{"compound": "Ga4GeSe4", "space_group": "Pa-3, #205", "method": "HSEsol", "formation energy [eV/atom]": -0.6}
{"compound": "double perovskite neodymium magnesium titanate", "method": "r2SCAN+rVV10", "formation energy [eV/atom]": -3.6}
{"compound": "NaC4", "space_group": "Pmma, #51", "method": "r2SCAN+rVV10", "formation energy [eV/atom]": 0.1}
{"compound": "Be2NOF5", "space_group": "P212121, #19", "method": "r2SCAN+rVV10", "formation energy [eV/atom]": -2.5}
{"compound": "RbAg2Au3", "space_group": "P6/mmm, #191", "method": "r2SCAN", "formation energy [eV/atom]": -0.2}
{"compound": "BaPbHf2(BO3)4", "space_group": "R-3c, #167", "method": "r2SCAN", "formation energy [eV/atom]": -3.0}
{"compound": "ordered Cs0.5K0.5I", "space_group": "P4/mmm, #123", "method": "r2SCAN+rVV10", "formation energy [eV/atom]": -1.7}
{"compound": "Be3Al2GeSe4", "space_group": "C2, #5", "method": "r2SCAN+rVV10", "formation energy [eV/atom]": -0.6}